At the r2SCAN+SOC level, holes in Al2BaO8Ti2 (space group No. 147) shows a 300 K Seebeck coefficient when doped to 1e+18 carriers per cubic centimeter of 783 μV/K, a 300 K Seebeck coefficient when doped to 1e+19 carriers per cubic centimeter of 584 μV/K, a 300 K Seebeck coefficient when doped to 1e+20 carriers per cubic centimeter of 387 μV/K and a 300 K Seebeck coefficient when doped to 1e+21 carriers per cubic centimeter of 196 μV/K.
According to r2SCAN+SOC, n-type carriers in CaH4MgNi (space group No. 198) has a 300 K Seebeck coefficient when doped to 1e+18 carriers per cubic centimeter of -737 μV/K, a 300 K Seebeck coefficient when doped to 1e+19 carriers per cubic centimeter of -539 μV/K, a 300 K Seebeck coefficient when doped to 1e+20 carriers per cubic centimeter of -342 μV/K and a 300 K Seebeck coefficient when doped to 1e+21 carriers per cubic centimeter of -157 μV/K.
According to HSE06+SOC, holes in NbO7Y3 (space group No. 2) has a 300 K Seebeck coefficient when doped to 1e+18 carriers per cubic centimeter of 687 μV/K, a 300 K Seebeck coefficient when doped to 1e+19 carriers per cubic centimeter of 489 μV/K, a 300 K Seebeck coefficient when doped to 1e+20 carriers per cubic centimeter of 295 μV/K and a 300 K Seebeck coefficient when doped to 1e+21 carriers per cubic centimeter of 122 μV/K.
According to r2SCAN+SOC, holes in HfNCl (space group R-3m) has a 300 K Seebeck coefficient when doped to 1e+18 carriers per cubic centimeter of 509 μV/K, a 300 K Seebeck coefficient when doped to 1e+19 carriers per cubic centimeter of 313 μV/K, a 300 K Seebeck coefficient when doped to 1e+20 carriers per cubic centimeter of 136 μV/K and a 300 K Seebeck coefficient when doped to 1e+21 carriers per cubic centimeter of 34 μV/K.